Task: estimate the DFT (r2SCAN) result for TaNbN (P31m, no. 157).
Answer: density of states within about 0.4 eV of the Fermi level 0.363 states/eV per atom

Q: What does DFT-PBE give for the (1 0 0) surface plane of CoPtGeSi (P2$_1$, no. 4) (film thickness 8.9 Å)?
A: The work function is 4.48 eV.